PET-OMAD-S (machine-learned potential) predicts that tetragonal BaMg$_2$P$_2$ in I4/mmm, No. 139 has an elastic stiffness coefficient c$_{44}$ of 15.26 GPa, a ν$_H$ of 0.244, a polycrystalline longitudinal sound velocity of 4.864 km s⁻¹, an isotropic aggregate V$_S$ of 2.830 km s⁻¹ and a Debye temperature Θ$_D$ from the average sound velocity of 326.7 K.

LAK predicts that cubic BaSrFeTaO$_6$ in F-43m, No. 216 (remark: not the ground state) has a magnetic moment per atom of 0.5 μB per atom.